We ran rev-vdW-DF2//r2SCAN+rVV10 on CF2 on the fully Si–Cl terminated Si(111) surface (molecularly adsorbed at 0.87 per nm²) (remark: not checked against measurements; at best metastable, as a reacted form is lower in r2SCAN+rVV10) and found that its adsorption energy (negative if bound) is -0.11 eV.
When Ga2O3 in C2/m, monoclinic (β-Ga₂O₃ prototype, setting b < c < a, β = 104°, shear in the (100)[011] slip system, other σij = 0) is calculated with DFT (r2SCAN), the lowest phonon frequency (over a small supercell's wavevectors without the translations, negative if imaginary, at 21% shear strain) is 2.73 THz.
When an unsupported (111) film with a thickness of 3.11 nm, made of Ir in Fm-3m, cubic (14-monolayer film, J ∥ [10-1], 300 K) is calculated with PBEsol + non-self-consistent spin-orbit coupling on rescaled r2SCAN geometries (remark: not checked against measurements), the ballistic conductance per width (Fermi level shifted by -0.2 eV) is 66.8 G₀/nm, the ballistic conductance per width (Fermi level shifted by -0.1 eV) is 66.7 G₀/nm, the ballistic conductance per width (Fermi level shifted by +0.1 eV) is 65.8 G₀/nm and the ballistic conductance per width (Fermi level shifted by +0.2 eV) is 66.2 G₀/nm.
We ran DFT (r2SCAN) on an O atom (bonded to 1 In, 1 Ga and 1 Zn; 3.30 Å from the defect) at an O vacancy (charge 0; the missing O was bonded to 2 In and 2 Zn; nearest metals In at 1.7 Å, Zn at 2.1 Å, In at 2.2 Å, Zn at 2.6 Å and Ga at 3.2 Å) in amorphous In-Ga-Zn oxide (In:Ga:Zn = 3:1:1) (remark: not checked against measurements; a learned potential made the glass; with the core hole its sign may differ) and found that its initial-state O 1s binding-energy shift (relative to its element's mean in the defect-free film) is -0.06 eV and its initial-state O 1s binding-energy shift (relative to the same atom without the defect) is 0.14 eV.
When ZrO2 (polar orthorhombic Pca2₁) doped with Ca on 3.12% of the cation sublattice and charge-balanced by vacancies on 1.56% of O sites ((111) film, 0% biaxial strain, one Zr31CaO63 SQS) is calculated with DFT (LDA) (remark: not checked against measurements), the lattice constant a is 5.214 Å, the lattice constant b is 5.023 Å and the lattice constant c is 5.050 Å.
When the gas-phase dissociative electron attachment e⁻ + SiMe2(OSiMe3) → SiMe2⁻ + OSiMe3 is calculated with r2SCAN-D4//ωB97X-D3(BJ) (remark: not checked against measurements), the thermochemical threshold energy at 0 K is 4.01 eV.
When a cluster of 4 cobalt atoms on an octahedrally coordinated (1T) HfS2 monolayer (lowest-energy geometry found, no chemical reaction with the support) is calculated with r2SCAN+rVV10 (remark: this method missed its lab check; the flat form isn't level), the binding energy per atom against isolated adatoms (positive if bound) is -0.08 eV and the binding energy per atom against free atoms (positive if bound) is 3.47 eV.
We ran RPBE//rev-vdW-DF2 on CHNH2 adsorbate on the silicon-terminated (112) face of tetragonal-phase WSi2 (remark: the same calculation in rev-vdW-DF2 missed its lab check; the surface itself rearranges) and found that its formation energy (against CH4(g), NH3(g) and H2(g)) is 1.83 eV.